formula & symmetry & system & method & net atomic charge from Bader analysis for one Zr atom 3.5 Å from the center of the defect [e] & O Bader charge (mean of 2 atoms, 3.6 Å from defect centre) [e] & net atomic charge from Bader analysis for one O atom 4.6 Å from the center of the defect [e] & net atomic charge from Bader analysis for one O atom 4.7 Å from the center of the defect [e] & net atomic charge from Bader analysis for one O atom 5.7 Å from the center of the defect [e] \\
\hline
HfZrO4 & Pc & interstitial O next to interstitial O, polar orthorhombic phase, Hf and Zr in alternate (001) planes, charge 0, on the O site with 2 Zr at 2.04 to 2.16 Å and 1 Hf at 2.13 Å & r2SCAN & 2.65 & -1.34 & -1.34 & -1.34 & -1.34 \\